Computed values

Task: estimate the HSEsol result for CdIn2Br4 (Pbam).
Answer: theoretical bandgap 2.51 eV

Q: What does HSE06+D3 give for MgZn2S3 (Cmc21)?
A: The theoretical bandgap is 3.97 eV.

Task: estimate the HSE result for CsKGeS2 (C2/m).
Answer: theoretical bandgap 2.56 eV

Task: estimate the DD-r²SCANH with spin-orbit coupling result for wurtsalt ZnZrN2 (P3m1).
Answer: theoretical bandgap 3.37 eV